Crystal  Space group  Theory  Theoretical bandgap energy [eV]
RuIr  P3m1  r2SCAN+rVV10  0.00
ZnHg3Se4  R3m  HSE06  0.20
MgBe5S2Te4  P3m1  HSE06  1.44
Tl2SrPbBr6  R3  HSE06  4.33